Simulation summary

We ran Boltzmann equation in r²SCAN on chalcopyrite AgInS₂ (space group I4̄2d) and found that its share of the lattice thermal conductivity that is tunnelling between modes at 300 K by the Boltzmann equation in r2SCAN is 10.72 %, its ratio of the best direction's lattice thermal conductivity to the worst's at 300 K by the Boltzmann equation in r2SCAN is 1.05, its lattice thermal conductivity in its worst direction at 300 K by the Boltzmann equation in r2SCAN is 0.95 W/(m K), its mean width of the phonons, as a share of their frequency, at 300 K by the Boltzmann equation in r2SCAN is 3.08 % and its mean lattice thermal conductivity at 300 K by the Boltzmann equation in r2SCAN is 0.96 W/(m K).
When Ba4OF6 (space group P42/nmc) is calculated with Boltzmann equation in r²SCAN, the share of the lattice thermal conductivity that is tunnelling between modes at 300 K by the Boltzmann equation in r2SCAN is 7.50 %, the ratio of the lattice thermal conductivity in r2SCAN at 300 K in the best direction to that in the worst is 1.16, the lattice thermal conductivity in r2SCAN at 300 K in the worst direction is 3.71 W/(m K), the mean width of the phonons, as a share of their frequency, in r2SCAN at 300 K is 3.2 % and the mean lattice thermal conductivity at 300 K by the Boltzmann equation in r2SCAN is 4.11 W/(m K).